{"compound": "InSbS3Se", "space_group": "P1", "method": "DFT-PBEsol", "remark": "doubtful: it relaxed to a cell whose proportions differ from the given one's by over 8%; without LO-TO splitting", "ω_max(Γ) [1/cm]": 357}